Computed values

crystal; system; theory; remark; result
Ti + Bi system (two neutral atoms in free space); lowest potential curve found, separated-atom asymptote set to zero; scalar-relativistic PBE0; not checked against measurements; "interaction energy (0.7 Å apart) 782.6 eV; interaction energy (0.8 Å apart) 475.2 eV; interaction energy (0.9 Å apart) 302.7 eV; interaction energy (1 Å apart) 199.5 eV"
an isolated pair of neutral F and Lu atoms; lowest electronic state found, relative to the separate atoms; scalar-relativistic ωB97M-V; not checked against measurements; "interaction energy (0.2 Å apart) 10046.1 eV; interaction energy (0.25 Å apart) 6136.3 eV; interaction energy (0.3 Å apart) 3974.8 eV; interaction energy (0.35 Å apart) 2644.9 eV; interaction energy (0.4 Å apart) 1812.5 eV; interaction energy (0.45 Å apart) 1281.1 eV"
Ar + Ca system (two neutral atoms in free space); lowest potential curve found, separated-atom asymptote set to zero; scalar-relativistic ωB97M-V; not checked against measurements; "interaction energy (3 Å apart) 0.260 eV; interaction energy (3.25 Å apart) 0.152 eV; interaction energy (3.5 Å apart) 0.081 eV; interaction energy (3.75 Å apart) 0.036 eV; interaction energy (4 Å apart) 0.010 eV"
an isolated pair of neutral K and Pb atoms; lowest electronic state found, relative to the separate atoms; scalar-relativistic CCSD(T); "not checked against measurements; less sure, as one determinant describes the pair poorly"; interaction energy (0.5 Å apart) 2178.1 eV
Co + Br system (two neutral atoms in free space); lowest potential curve found, separated-atom asymptote set to zero; scalar-relativistic CCSD(T); not checked against measurements; "interaction energy (0.4 Å apart) 2916.0 eV; interaction energy (0.45 Å apart) 2064.2 eV; interaction energy (0.5 Å apart) 1512.2 eV; interaction energy (0.6 Å apart) 845.2 eV; interaction energy (0.7 Å apart) 491.6 eV; interaction energy (0.8 Å apart) 289.9 eV"
Li + Na system (two neutral atoms in free space); lowest potential curve found, separated-atom asymptote set to zero; scalar-relativistic PBE0; not checked against measurements; "interaction energy (0.05 Å apart) 6910.1 eV; interaction energy (0.07 Å apart) 4445.1 eV; interaction energy (0.1 Å apart) 2684.7 eV; interaction energy (0.125 Å apart) 1902.1 eV; interaction energy (0.15 Å apart) 1403.5 eV; interaction energy (0.2 Å apart) 829.9 eV"
Te + Os system (two neutral atoms in free space); lowest potential curve found, separated-atom asymptote set to zero; scalar-relativistic MP2; not checked against measurements; "interaction energy (1 Å apart) 311.2 eV; interaction energy (1.1 Å apart) 199.6 eV"
Al + Xe system (two neutral atoms in free space); lowest potential curve found, separated-atom asymptote set to zero; scalar-relativistic PBE0; not checked against measurements; "interaction energy (0.25 Å apart) 7472.7 eV; interaction energy (0.3 Å apart) 4985.0 eV; interaction energy (0.35 Å apart) 3450.5 eV; interaction energy (0.4 Å apart) 2434.4 eV; interaction energy (0.45 Å apart) 1767.2 eV; interaction energy (0.5 Å apart) 1317.9 eV"
C + Os system (two neutral atoms in free space); lowest potential curve found, separated-atom asymptote set to zero; scalar-relativistic PBE0; "not checked against measurements; lacks spin-orbit coupling, which matters here"; "interaction energy (0.8 Å apart) 122.7 eV; interaction energy (0.9 Å apart) 67.82 eV; interaction energy (1 Å apart) 36.22 eV; interaction energy (1.1 Å apart) 17.61 eV; interaction energy (1.2 Å apart) 6.413 eV; interaction energy (1.3 Å apart) -0.170 eV"
an isolated pair of neutral Ca and Ga atoms; lowest electronic state found, relative to the separate atoms; scalar-relativistic PBE0; not checked against measurements; "interaction energy (1.1 Å apart) 65.64 eV; interaction energy (1.2 Å apart) 44.12 eV; interaction energy (1.3 Å apart) 30.01 eV; interaction energy (1.4 Å apart) 20.76 eV; interaction energy (1.5 Å apart) 14.62 eV; interaction energy (1.6 Å apart) 10.47 eV"
Y + Nb system (two neutral atoms in free space); lowest potential curve found, separated-atom asymptote set to zero; scalar-relativistic MP2; "not checked against measurements; less sure, as one determinant describes the pair poorly"; "interaction energy (1.8 Å apart) 0.755 eV; interaction energy (2.2 Å apart) -1.547 eV"
N + La system (two neutral atoms in free space); lowest potential curve found, separated-atom asymptote set to zero; scalar-relativistic Hartree-Fock; not checked against measurements; "interaction energy (1.1 Å apart) 36.87 eV; interaction energy (1.2 Å apart) 20.07 eV; interaction energy (1.3 Å apart) 10.08 eV; interaction energy (1.4 Å apart) 4.286 eV; interaction energy (1.5 Å apart) 1.066 eV"